The reaction Ge2H6(g) + H* → GeH3* + GeH4(g) (exchange with a surface group; the molecule's Ge atom gives one of its own H atoms to the leaving group, and takes the surface's) at a surface Ge atom next to Si on H-terminated Si(001)-(2×1) (in-plane supercell area 2.36 nm²) was studied in transition-state theory on ωB97M-V//r2SCAN+rVV10 with a CCSD(T) cluster correction (remark: not checked against measurements), where its base-10 logarithm of the rate constant (s⁻¹) at 800 °C, with the adsorbed state as the initial state equals 5.5 and its base-10 logarithm of the rate constant (s⁻¹) at 1000 °C, with the adsorbed state as the initial state equals 6.8.